First-principles data

| Formula | Symmetry | Theory | Volume per atom [Å3/atom] |
|---|---|---|---|
| cubic Cs₆TeSO₈F₂ | F4̄3m | HSE06 | 25.3 |
| orthorhombic MnFe₃Co₂ | Cmmm | PET-OMat-S (machine-learned potential) | 11.5 |
| tetragonal ordered TaW₀.₂Mo₀.₈ | P4/mmm | PBEsol | 16.4 |
| orthorhombic Sr₃SSe₂ | Immm | HSE06 | 29.7 |
| cubic Nb₂VMo | F4̄3m | PET-OMat-S (machine-learned potential) | 16.4 |
| LaY2Li3 | P4/mmm | PBEsol | 25.8 |
| PdAu3Al | C2/m | SevenNet-0 (machine-learned potential) | 17.0 |
| hexagonal ThPtAl | P6̄2m | r2SCAN | 21.4 |
| tetragonal Ta₃Au₂ | I4/mmm | PBEsol | 17.2 |
| monoclinic Sc₃As₂Se | C2/c | PBEsol | 19.8 |
| tetragonal VMoNi₁₂In₂ | I4/mmm | PET-OMat-S (machine-learned potential) | 12.2 |
| orthorhombic HfNb₅Pd₄Al₆ | Amm2 | r2SCAN | 17.0 |
| cubic WAu | Pm3̄m | r2SCAN | 16.6 |
| tetragonal Cs₂AgBiI₄Br₂ | I4/mmm | r2SCAN | 41.9 |
| orthorhombic TiIr₂ | Pnma | MACE-MPA-0 (machine-learned potential) | 14.7 |
| Ti3VC2N2 | C2/m | r²SCAN+D3(BJ) | 9.4 |
| tetragonal ordered MgS₀.₅Te₀.₅ | I4̄2d | PET-OMat-S (machine-learned potential) | 28.2 |
| trigonal CsPbTlCl₆ | P312 | PET-OMAD-S (machine-learned potential) | 36.8 |
| Th2NSbO | I-4m2 | MACE-MPA-0 (machine-learned potential) | 20.9 |
| monoclinic Pb₃CdSSe₃ | Cm | r2SCAN | 27.1 |
| rhombohedral SrRhF₆ | R3̄m | PBEsol | 13.0 |
| monoclinic In₂HfSe₃ | P2₁/m | rev-vdW-DF2 | 27.4 |
| Ag2TeI6 | R-3 | PET-OMat-S+D3(BJ) (machine-learned potential) | 34.4 |
| rhombohedral Mn₅Te₆ | R3̄ | PBEsol | 21.3 |